Simulation summary

Calculations on Cd3PbSe2S2 in P1, #1 (ordered Cm structure with 54% unlike-atom pairs) with rev-vdW-DF2 (remark: doubtful: it includes the strain energy of another functional's geometry) yield an E_rel (reference: Cm ordering, 64% unlike pairs) of 17.36 meV per atom.